DFT results

formula; symmetry; system; method; energy relative to the unstrained cell [meV/atom]; mean in-plane stress, positive in tension [GPa]
ordered Cd0.25Hg0.25Zn0.5S; P3m1; +2% biaxial (0001) strain at constant perpendicular cell length; DFT-PBE; 6.621; 2.357